Task: estimate the PBE-D4 result for Zr in siliceous MER zeolite containing 2 Ge.
Answer: BE of H₂O 77.2 kJ/mol, BE of CH₃CN 85.5 kJ/mol, calculated density 2.10 g/cm3 and maximum diameter of a sphere that can diffuse through 2.1 Å